First-principles data

sX-LDA gives ScHfNO2 (I212121) an electron effective mass m* of 0.55 mₑ. DFT (PBEsol) predicts that K3AuGe4 (Pmmn) (remark: doubtful) has an electron effective mass m* of 0.65 mₑ. AM05 gives the sodium bismuth titanium oxide NaBiTi2O6 (C2/c) an electron effective mass m* of 2.60 mₑ. DFT (LDA) predicts that F (R-3m) has an electron effective mass m* of 1.87 mₑ. r2SCAN+rVV10 gives GaAl5P4As2 (Cm) (+2% equibiaxial strain in (001), other strain components zero) an electron effective mass m* of 0.25 mₑ. DFT (LDA) predicts that ordered Ba3As1.5P0.5 (Cm) (remark: doubtful) has an electron effective mass m* of 0.47 mₑ. DFT (r2SCAN) predicts that Sr2AlNbO6 (Fm-3m) (+3% biaxial strain in the (001) plane) has an electron effective mass m* of 1.02 mₑ. DFT (PBEsol) gives Cs2RbKCd4P4 (C2/m) (+1% (010) biaxial strain) (remark: doubtful: the gap is so narrow that the bands may be inverted) an electron effective mass m* of 0.04 mₑ. EV93 gives NaGaAsH (P63mc) an electron effective mass m* of 0.11 mₑ. vdW-DF2 predicts that AlBNP (C2/m) (under 5 GPa) has an electron effective mass m* of 0.64 mₑ. DFT (r2SCAN) predicts that GdOH (R-3m) (+1.5% (0001) biaxial strain) has an electron effective mass m* of 0.72 mₑ. DFT (r2SCAN) gives the mercury gallium aluminum chloride Hg2GaAlCl4 (Cm) an electron effective mass m* of 0.60 mₑ.